strontium dichloride (Pnnm) was studied in HSEsol, where its computed smallest direct gap equals 6.611 eV. In experiments on SrCl2 (Fm-3m), the band gap is 7.5 eV.
La₃TiAl₂O₉ (lanthanum titanium aluminum oxide) (P4/mmm) (+2% biaxial strain parallel to (001)) was studied in PET-OMat-S (machine-learned potential), where its cell volume per atom equals 11.8 Å^3/atom.
Within rev-vdW-DF2, Mo₃STe₇W (Pm) is found to have a cell volume per atom of 24.7 Å^3/atom.
Within PBEsol, La₂CdMoO₆ (lanthanum cadmium molybdenum oxide) (R3̄) is found to have a computed E_gap of 0.00 eV.
O₂SSeSr₂ (R3m) was studied in PBEsol, where its mh* (harmonic average over directions) equals 0.899 m_0.
MgScGaO₄ (magnesium scandium gallium oxide) (R3m) (+1.6% biaxial strain in (0001), no Poisson relaxation) was studied in PBEsol, where its mean distance to the closest neighbouring atom equals 1.991 Å, its minimum distance from Ga to its nearest neighbors equals 1.931 Å and its largest Ga–ligand distance in the first coordination shell equals 1.970 Å.
CdSnGe2O7 (C2) (-2% uniaxial strain along [100]) was studied in MACE-MPA-0 (machine-learned potential), where its E(ε) − E(0) equals 2.041 meV atom⁻¹ and its axial stress under uniaxial loading (tensile positive) equals -2.438 GPa.
Within r²SCANh, B2 sodium iodide is found to have a computed E_gap of 3.66 eV. Measurements on NaI (Fm-3m) find a band gap of 5.9 eV (300 K, Tl-activated scintillator).
wolframite indium orthoniobate was studied in PBEsol, where its lowest optical-branch frequency at the BZ center (negative for an imaginary mode) equals 115.9 cm-1, its mean electronic dielectric constant ε∞ equals 5.295 and its mean long-wavelength refractive index equals 2.301.
Within PBE, ordered Ta₀.₅Nb₀.₅P (Imm2) (+2.4% biaxial strain parallel to (010)) is found to have a cell volume per atom of 16.4 Å^3/atom.
Within B3LYP, CaPbSn2O6 (Pmm2) is found to have a computed smallest direct gap of 3.817 eV.
spinel Ni₂O₄Zn (+1% biaxial strain parallel to (111)) was studied in CHGNet 0.3.0 (machine-learned potential), where its cell volume per atom equals 10.5 Å^3/atom.